Computed values

Formula	Space group	Functional	Shear modulus [GPa]	Young's modulus [GPa]
intermetallic NdNiSn	Pnma	r²SCAN	36	94
intermetallic Mn$_{11}$Pd$_{21}$	P4/mmm	r²SCAN	61	161
Pm$_{3}$Nb$_{2}$N$_{6}$ (promethium niobium nitride)	I4/mmm	r²SCAN	85	221
AgZn$_{2}$AlTe$_{4}$ (silver zinc aluminum telluride)	I$\bar{4}$2m	r2SCAN+rVV10	21	55